First-principles data

1. free-standing β-Ga2O3 (-201) slab (C2/m phase) with 6 cation layers, indexed on a 12.2 × 3.0 × 5.8 Å cell, 2×1 cell, with 2 HF taken up on each face per 45 Å² cell: r2SCAN+rVV10 (remark: not checked against measurements) cation Bader charge averaged over cation layer 1 on both sides (layer 1 = outermost) 1.99 e, cation Bader charge averaged over cation layer 2 on both sides (layer 1 = outermost) 1.96 e, cation Bader charge averaged over cation layer 3 on both sides (layer 1 = outermost) 1.95 e
2. reaction Ir(EtCp)(chd)* → Ir(EtCp)* + chd* on Ir(111) precovered with 1.2 (EtCp) per nm², 1.61 nm² cell, chd: 1,3-cyclohexadiene: optB88-vdW//rev-vdW-DF2 (remark: the same calculation in rev-vdW-DF2 missed its lab check on clean surfaces' barriers; the clean surface's value is doubtful; it binds differently on the clean surface) transition-state destabilization relative to the clean surface, both energies referenced to the gas (positive = less stable) 2.10 eV
3. gas-phase dissociative ionization e⁻ + MeC≡CMe → CH3CC + CH3⁺ + 2 e⁻, parent molecule: 2-butyne: ωB97M-V//ωB97X-D3(BJ) thermochemical threshold E_th(0 K) 15.27 eV
4. diamond (carbon), substitutional scandium (ScC): G0W0@r2SCAN + r2SCAN relaxation energies (remark: less sure for a partly filled d or f shell; a charge may not be stable; an unsure finite-size correction; the host's gap may be too narrow; a doubtful quasiparticle; not converged with the cell's size; not checked against measurements) (2+/+) charge transition level above the VBM 0.27 eV
5. polar orthorhombic (Pca21) Hf0.5Zr0.5O2 with Lu on 12.5% of the cation sites and compensating vacancies on 3.12% of the O sites, stress-free, one quasi-random Hf14Zr14Lu4O62 cell, uniform polarization reversal with oxygen crossing the cation planes, through Pbcm: DFT (LDA) (remark: not checked against measurements) polarization switching barrier 167.8 meV per formula unit, ΔE between final and initial polarization states, E_final − E_initial, with dopants kept on their original sites 13.5 meV per formula unit, spontaneous polarization P_s (half the switched charge along c) 72.3 μC/cm²
6. Mg and Ta co-doped wurtzite AlN (16.7% and 8.33% of cation sites, respectively), (0001) film at -1% biaxial strain, one quasi-random Al36Mg8Ta4N48 cell: DFT (LDA) (remark: the same calculation in r2SCAN+rVV10 missed its lab check) basal-plane high-frequency permittivity ε_∞,11, 3 ∥ c 4.89, optical dielectric constant along the c-axis 5.20
7. a-Si3N4 surface bearing 4.3 NH2 groups and 4.3 NH groups per nm², tricarbonyl(cycloheptatriene)molybdenum adsorbed on a full inhibitor layer of acetic acid (bound by AcOH + NH2* → C2H3O2* + NH3; 4.3 per nm²), less one molecule per cell,, 1.16 nm² cell: HSE06-D3(BJ)//r2SCAN+rVV10 (remark: not checked against measurements; one patch of a glass that a learned potential made; the slab has a lower form) energy of molecular adsorption, with negative values meaning bound -0.89 eV
8. hydroxyl-covered α-Al2O3(0001) surface bearing 15.3 bridging OH groups nm⁻², reaction O-H* + Zr(NEtMe)4 → O-Zr(NEtMe)3* + HNEtMe (first ligand exchange), 1.37 nm² cell: r2SCAN+rVV10 d(H–N) at the TS (bond formed) 1.21 angstrom, d(Zr–O) at the TS (bond formed) 2.20 angstrom, transition-state interatomic distance of the O–H bond broken in the reaction 1.31 angstrom, transition-state interatomic distance of the Zr–N bond broken in the reaction 2.29 angstrom, lower bound on the imaginary frequency of the transition state 297 1/cm
9. isolated Br⁰–Sn⁰ atom pair, lowest electronic state found, relative to the separate atoms: scalar-relativistic r2SCAN (remark: not checked against measurements) two-body interaction energy at 0.7 Å separation 870.8 eV, two-body interaction energy at 0.8 Å separation 531.9 eV, two-body interaction energy at 0.9 Å separation 325.6 eV, two-body interaction energy at 1 Å separation 204.1 eV, two-body interaction energy at 1.1 Å separation 131.6 eV, two-body interaction energy at 1.2 Å separation 86.67 eV
10. gas-phase conversion of IrCl(CO)3 to Ir(SiH3)(CO)3 via silylation by SiH4 with release of HCl: r2SCAN-D4//ωB97X-D3(BJ) (remark: not checked against measurements) H(products) − H(reactants) at 298 K 32.0 kJ/mol
11. organosilicate glass (SiCOH) with one methyl group to three Si (modelled as Si30C10O55H30), reaction Si-O + HF → Si-F + H-O of one molecule with one Si-O bond, at one 1.6 Å bond picked as typical, with the attacked Si bonded to 4 O, and the leaving O to 2 Si at an angle of 164° to the bond: PBE0-D3(BJ) on r2SCAN+rVV10 geometries (remark: the same calculation in r2SCAN+rVV10 missed its lab check on reaction energies; the glass is a bond-switching model) net reaction energy E_rxn (reference: molecule in vacuum and empty glass matrix, negative values favorable) 0.04 eV
12. lutetium monosilicide (LuSi) [No. 63]: RPBE + defect scattering theory (remark: not checked against measurements; this defect holds the excess only above a site fraction of about 4e-10 at 400 °C) residual resistivity increase per atomic percent of excess Si in the dilute limit, with Si antisites displaced off-centre from the Lu site accommodating the off-stoichiometry 41.8 uOhm cm
13. loss of F⁻ from CHF2O on gas-phase electron attachment to leave neutral HCOF, parent molecule: difluoromethoxy radical: B2GP-PLYP-D3(BJ)//ωB97X-D3(BJ) (remark: not checked against measurements) thermochemical threshold E_th(0 K) -2.35 eV
14. wurtzite Al0.75Sc0.25N(0001) film sandwiched between Si-terminated NiSi2(111) electrodes under short-circuit conditions, 8 cation planes thick, ordered alloy with zigzag chains of the rarer cation, fluorite-type NiSi2 strained to fit the film, abrupt single-domain model: r2SCAN+rVV10 (remark: this method missed its lab check; includes any change in the interface's bonding) electron barrier change ΔΦ_n upon polarization switching (away from the electrode minus toward it) 0.08 eV, n-type SBH difference between polarization states (away from minus toward the electrode, scaled to large film thickness) 0.08 eV, effective screening length of the metal–ferroelectric interface 0.003 angstrom
15. the gas-phase reaction RuI3 → RuI2 + I: CCSD(T)//PBE0-D3(BJ) (remark: not checked against measurements; the program warned about an electronic state; spin-orbit coupling is treated only roughly) 298 K enthalpy of reaction 147.8 kJ/mol
16. Si(100)-(2×1) surface with every surface dimer terminated by one Br per atom, etch step (*Si)2(*SiBr)SiBr + HBr(g) → (*Si)(*SiBr)SiBr2 + *SiH (HBr breaking the Si-Si back bond), 1.18 nm² cell: transition-state theory on r2SCAN+rVV10 (remark: this method missed its lab check on barriers; a higher saddle may lie on the way; other bonds change too) log10 of the rate per empty site in s⁻¹ for gas-phase reactant at 1 Torr crossing the barrier at 25 °C -30.8, log10 of the rate per empty site in s⁻¹ for gas-phase reactant at 1 Torr crossing the barrier at 250 °C -16.5, log10 of the rate per empty site in s⁻¹ for gas-phase reactant at 1 Torr crossing the barrier at 600 °C -8.8, log10 of the rate constant (s⁻¹) from the adsorbed state at 25 °C -24.8, log10 of the rate constant (s⁻¹) from the adsorbed state at 250 °C -9.3
17. Pbcn ZrO2 (001) slab in vacuum (5 cation layers), indexed on a 5.0 × 5.6 × 5.2 Å cell, bare: r2SCAN+rVV10 (remark: not checked against measurements; the Pbcn crystal isn't quite a minimum) mean Bader charge of the cations in cation layer 1 from the higher-vacuum-level face 2.58 e, mean Bader charge of the cations in cation layer 2 from the higher-vacuum-level face 2.66 e, mean Bader charge of the cations in cation layer 3 from the higher-vacuum-level face 2.68 e, mean Bader charge of the cations in cation layer 4 from the higher-vacuum-level face 2.68 e, mean Bader charge of the cations in cation layer 5 from the higher-vacuum-level face 2.62 e
18. tetragonal-phase (P4mm) BaTiO3(001) with IrO2-terminated SrIrO3(001) top and bottom contacts shorted together, 17 cation planes thick, ending in BaO, cubic perovskite SrIrO3 strained to fit the film, abrupt single-domain model: RPBE on r2SCAN+rVV10 geometries (remark: the same calculation in r2SCAN+rVV10 missed its lab check; a band edge is near the Fermi level in r2SCAN+rVV10, so carriers may spill into the film; includes any change in the interface's bonding) electron barrier change ΔΦ_n upon polarization switching (away from the electrode minus toward it) 0.72 eV
19. HfN [Fm-3m], Au on N's site: PBEsol on r2SCAN geometries (remark: not checked against measurements) dissolution energy of Au with bulk Au and N2 as reference states 7.94 eV
20. surface step NbCl2* + H* ⟶ NbCl* + HCl* on NbSi2(10-12) terminated by Si: RPBE//rev-vdW-DF2 (remark: the surface itself rearranges) ΔE‡ from the separately adsorbed reactants 0.98 eV
21. interstitial H atom in the vicinity of the a-Al2O3/a-In3GaZn2O8 interface, 0.5 Å into the amorphous In3GaZn2O8 from interface 1, bonded to 1 O at charge +1, bonded to 1 In + 1 Zn at charge -1: TASK (remark: one site in one model; one charge is only metastable; the glass itself may hold the carrier; its depth differs with its charge; the same calculation in HSE06 missed its lab check) thermodynamic charge-state transition energy (+1/-1) measured from the valence band top of amorphous In3GaZn2O8 2.49 eV
22. amorphous 10:1:1 indium-gallium-zinc oxide, In atom (with a share of the trapped electrons; neighbours O at 2.19, 2.23, 2.27, 2.34 and 2.53 Å; nearest metal In at 2.77 Å; 3.47 Å from the defect) at interstitial H (charge -1; as a hydroxyl; nearest metals In at 2.5 Å, In at 2.6 Å, In at 2.8 Å, In at 2.8 Å and Zn at 3.4 Å): r2SCAN ΔSCF (remark: not checked against measurements; a learned potential made the glass; it may ionize in a larger cell; metals trap two of the electrons, and in HSE06 such forms are almost never as stable as charge +1; without the cell's charged background, about 0.2 eV higher per unit of positive charge) In 3d core-level shift (CLS) from the mean In binding energy in the pristine film -0.38 eV
23. freestanding (010)-oriented monoclinic Hf0.5Zr0.5O2 (P21/c) thin film with a thickness of 6 cation layers, Hf and Zr in alternate planes, with 4 H2O taken up on each face per 27 Å² cell: r2SCAN+rVV10 (remark: not checked against measurements; some molecules are loosely bound and turn easily; sensitive to the arrangement of H) cation interlayer relaxation Δd_1,2 vs. bulk (counted from the higher-E_vac surface) 0.3 %, cation interlayer relaxation Δd_2,3 vs. bulk (counted from the higher-E_vac surface) 0.1 %, cation interlayer relaxation Δd_3,4 vs. bulk (counted from the higher-E_vac surface) 0.0 %, cation interlayer relaxation Δd_4,5 vs. bulk (counted from the higher-E_vac surface) 0.1 %, cation interlayer relaxation Δd_5,6 vs. bulk (counted from the higher-E_vac surface) 0.3 %
24. amorphous In-Zn oxide (In:Zn = 1:3), In atom (with a share of the trapped electrons; neighbours O at 2.20, 2.21, 2.23, 2.26 and 2.39 Å; nearest metal Zn at 2.88 Å; 1.75 Å from the defect) at an O vacancy (charge 0; the missing O was bonded to 2 In and 2 Zn; nearest metals In at 1.7 Å, Zn at 2.3 Å, In at 2.5 Å, Zn at 2.6 Å and Zn at 3.1 Å): LAK on r2SCAN geometries (remark: such values missed their lab check, which had only other elements; a learned potential made the glass; it may ionize in a larger cell; includes a lasting rearrangement of the glass) ¹¹⁵In NMR quadrupolar coupling parameter C_Q 189 MHz, quadrupolar asymmetry parameter η_Q 0.74